Calculated properties

* methylated amorphous SiO2 (a model of SiOCH), with 2.8 Si-CH3 and 1.4 OH per nm², reaction [C2H3O2]* + Ru(dmpd)2 → dmpd* + [C2H3O2]Ru(dmpd) (Ru(dmpd)2 = bis(2,4-dimethylpentadienyl)ruthenium) at a full inhibitor layer of acetic acid (bound by AcOH + OH* → C2H3O2* + H2O; 0.7 per nm²), 1.45 nm² cell: rev-vdW-DF2//r2SCAN+rVV10 (remark: not checked against measurements; a higher saddle may lie on the way; a spectator ligand has slipped on or left its metal; from a constrained structure, not a true saddle; one patch of a glass that a learned potential made; the slab may have a lower form) transition-state energy referenced to the reactants at infinite separation 3.07 eV, activation energy E_a referenced to the adsorbed state 3.64 eV